First-principles data

When Ni₃As (I4̄, No. 82) is calculated with DFT-r2SCAN, the magnetic moment is 0.00 μB/atom.

When K₂OsF₆ (P3̄m1, No. 164) is calculated with DFT-HSE06, the computed least direct gap is 2.30 eV.

When the (311) surface of MgCr2O4 (Fd-3m) is calculated with r2SCAN+U, the surface energy is 2.08 J/m2.

We ran DFT-r2SCAN on Be2HfO4 (C222) and found that its volume is 8.6 Å³/atom.